Ti2AlC [P63/mmc, No. 194], (10-10) cleavage, MAX-phase structure
functional: DFT (r2SCAN)
remark: this method missed its lab check; r2SCAN probably overstates the clean faces' magnetism; leaves out plastic flow and lattice trapping
mode I critical stress intensity factor from the Griffith criterion, minimized over crack-front directions: 1.12 MPa m^0.5
Griffith fracture toughness K_Ic (max. over crack front orientations): 1.14 MPa m^0.5